First-principles data

| Crystal | Space group | System | Theory | Remark | Result |
|---|---|---|---|---|---|
| NiSi | Pnma | I trapped at a vacancy of Ni, I next to 5 Ni and 4 Si, one Si atom moved from its own site to a site of Ni, including the vacancy's formation, I taken from HI with release of H2, removed Ni referred to the pure element | PBEsol on rescaled r2SCAN geometries | not checked against measurements | E_sol (no ZPE) 6.20 eV; solution energy including r2SCAN zero-point energy 6.22 eV |
| AlOs | #221 | Ni_Al | DFT (r2SCAN) | not checked against measurements | defect formation energy of dissolved Ni, chemical potentials fixed by bulk Ni and bulk Al 1.52 eV |
| tantalum metal | #229 | La_Ta | PBEsol on r2SCAN geometries | not checked against measurements | heat of solution of La from bulk lanthanum 2.20 eV |
| GeO2 in non-crystalline form | - | one Ar atom, at the minimum-energy site of one simulation cell, centre 2.97 Å from the closest atom of the guest-free glass, closest contact Ar···O = 3.08 Å | r2SCAN on r2SCAN+rVV10 geometries | not checked against measurements; a learned potential made the glass | insertion energy (from the gas phase, negative when bound) -0.02 eV |
| IrO2 | P42/mnm | Ga on Ir's site | optB86b-vdW on r2SCAN geometries | not checked against measurements | defect formation energy of dissolved Ga, chemical potentials fixed by bulk Ga and bulk Ir -2.62 eV |
| zirconium monocarbide | #225 | Zn_C, chemical-potential range limited by precipitation of the pure elements or by vacancies forming spontaneously, without other compounds as competing phases | optB86b-vdW on r2SCAN geometries | not checked against measurements | Zn impurity formation energy in the Zr-rich limit, referenced to bulk Zn 1.89 eV; Zn impurity formation energy in the C-rich limit, referenced to bulk Zn 3.08 eV |
| HfN | Fm-3m | Rh on Hf's site, rich limits set by the pure elements or spontaneous vacancies, ignoring other compounds | PBEsol on r2SCAN geometries | not checked against measurements | Rh impurity formation energy in the Hf-rich limit, referenced to bulk Rh 3.83 eV; Rh impurity formation energy in the N-rich limit, referenced to bulk Rh 1.94 eV |
| extra cobalt atom in amorphous SiO2 with an OH content of one group per six Si atoms | - | total charge -1, EF halfway between the band edges, sample mean over cells with the metal at each cell's lowest-energy site | PBEsol on r2SCAN geometries | not checked against measurements; the glass is a bond-switching model | insertion energy relative to bulk Co 4.49 eV; E_sol (ref. free Co atom) -1.33 eV |
| Ni2Si | Pnma | V on Si's site, rich limits set by the pure elements or spontaneous vacancies, ignoring other compounds | DFT (r2SCAN) | not checked against measurements | V impurity formation energy in the Ni-rich limit, referenced to bulk V -0.11 eV; V impurity formation energy in the Si-rich limit, referenced to bulk V 1.48 eV |
| nickel disilicide | #225 | Co_Ni, chemical-potential range limited by precipitation of the pure elements or by vacancies forming spontaneously, without other compounds as competing phases | DFT (r2SCAN) | not checked against measurements | Co impurity formation energy in the Ni-rich limit, referenced to bulk Co -1.34 eV; Co impurity formation energy in the Si-rich limit, referenced to bulk Co -1.67 eV |
| ditantalum nitride | #162 | Os_N, energetically preferred site among the inequivalent ones | PBEsol on r2SCAN geometries | not checked against measurements | defect formation energy of dissolved Os, chemical potentials set by bulk Os and N2 8.36 eV |
| InGaZnO4 in non-crystalline form | - | one Ar atom, at the minimum-energy site of one simulation cell, centre 2.1 Å from the closest atom of the guest-free glass, closest contact Ar···O = 2.70 Å | r2SCAN on r2SCAN+rVV10 geometries | not checked against measurements; a learned potential made the glass; bonds of the glass change | insertion energy (from the gas phase, negative when bound) 1.94 eV |